According to DFT-PBE, HfMn6Ge6 (P6/mmm, no. 191) has a magnetic moment per atom of 0.93 μB per atom.
According to DFT-PBEsol, O3-type sodium chromium disulfide ((0001)-plane biaxial strain: -2%) has a magnetic moment per atom of 0.75 μB per atom.